crystal	space group	method	result
FePt2Sb	I4/mmm	r2SCAN meta-GGA	volume per atom 16.1 Å3/atom
TiRuWN₃	P6̄	AM05	mean density of states in a window of roughly ±0.2 eV centred on EF 0.458 states/eV per atom